With TPSS, we obtain for tetragonal Y6GaBCPb in P4mm (remark: doubtful: it includes the strain energy of another functional's geometry) an enthalpy of mixing ΔH_mix from the P4/mmm end members Y6GaB2Pb and Y6GaC2Pb of -3.962 meV per atom.